DFT results

orthorhombic ordered Ta₀.₅Nb₀.₅C (#44) by PBE → density of states within about 0.4 eV of the Fermi energy 0.725 states/eV per atom
RuFe2Pd (P4/mmm), -2.4% uniaxial strain along [100] by PBEsol (remark: doubtful) → density of states within about 0.4 eV of the Fermi energy 1.274 states/eV per atom, largest local spin magnetic moment μ_spin 2.814 μB, energy relative to the unstrained structure 2.068 meV atom⁻¹, axial stress under uniaxial loading (tensile positive) -2.076 GPa
orthorhombic RhPtO₄ (#47), (001) plane strained biaxially by +2.4% by PBE → density of states within about 0.4 eV of the Fermi energy 0.629 states/eV per atom, energy relative to the unstrained structure 18.63 meV atom⁻¹, mean biaxial stress (tension positive) 11.05 GPa
monoclinic Zr₄Ni₄GeSi₃ (#6) by LDA (VWN) → density of states within about 0.4 eV of the Fermi energy 0.487 states/eV per atom
cubic tantalum(IV) oxide (#205), in the RuO₂ lattice by PBEsol → density of states within about 0.4 eV of the Fermi energy 0.561 states/eV per atom
monoclinic ordered NiGe₀.₁₂₅Si₀.₈₇₅ (#8), (001) plane strained biaxially by +0.8% by PBEsol → density of states within about 0.4 eV of the Fermi energy 0.291 states/eV per atom, mean biaxial stress (tension positive) 1.852 GPa
Sn4S5SeTe2 (Cm), +3% biaxial strain in the (010) plane by r2SCAN (remark: doubtful: the average over energy may be far from the value at the Fermi level itself, and can even change the other way) → density of states within about 0.4 eV of the Fermi energy 0.148 states/eV per atom
Pb3NbZr2O9 (Cmmm), at 12 GPa by PBEsol (remark: doubtful) → density of states within about 0.4 eV of the Fermi energy 0.246 states/eV per atom
Co2SiO4 (Fd-3m), -3% biaxial strain in the (001) plane by PBE (remark: doubtful: the average over energy may be far from the value at the Fermi level itself, and can even change the other way) → density of states within about 0.4 eV of the Fermi energy 0.557 states/eV per atom
SnFeGe (Ima2), spins alternating (001) planes by PBEsol → density of states within about 0.4 eV of the Fermi energy 0.428 states/eV per atom, largest local spin magnetic moment μ_spin 1.695 μB
scheelite-type yttrium chromate(V), (001) plane strained biaxially by +2% by SCAN → density of states within about 0.4 eV of the Fermi energy 0.243 states/eV per atom, electron spin polarization in an energy window around E_F 99.99 %, largest local spin magnetic moment μ_spin 1.012 μB
orthorhombic Ti₂NbCo₉ (#65), uniaxial [100] strain of +3.6% by r2SCAN → density of states within about 0.4 eV of the Fermi energy 1.114 states/eV per atom, energy relative to the unstrained structure 14.05 meV atom⁻¹, axial stress under uniaxial loading (tensile positive) 11.02 GPa